Ti$_2$VMo$_6$ in C2/m by r²SCAN => bulk elastic modulus 219 GPa
Ti$_3$VGa$_2$ in P$\bar{3}$m1 by r²SCAN => unsigned quadrupole coupling constant (QCC) of Ga 7.48 MHz, highest nuclear quadrupole resonance frequency of gallium 3.74 MHz
Y$_3$PtGa$_3$ in C2/m by r²SCAN => reflectance at a wavelength of 450 nm 39 %, reflectance at a wavelength of 550 nm 46 %, reflectance at a wavelength of 633 nm 49 %, reflectance at a wavelength of 650 nm 50 %
Ca4AgAl3 in Pmm2 by r²SCAN => product of resistivity and electron mean free path along the least favourable axis 89.1 ×10⁻¹⁶ Ω m²
Mg6Zn5Ga in Cmmm by r²SCAN => E$_f$ -0.1 eV/atom
Pr$_2$BiN in P4/nmm by r²SCAN+rVV10 => ε′(633 nm) 12, dielectric loss factor ε″ at 633 nm wavelength 9.0
Mg$_3$BiSb in P2$_1$/m by r²SCAN + spin-orbit coupling => spin-splitting energy ΔE (VB) 0.00 meV, linear spin-splitting coefficient for holes 0.00 eV Å, conduction-band spin splitting Δ$_c$ 0.00 meV, SOC-induced spin-splitting parameter α (conduction band) 0.00 eV Å
TaPtSe$_5$ in Cmcm by HSE06 => calculated E$_{gap}$ 0.0 eV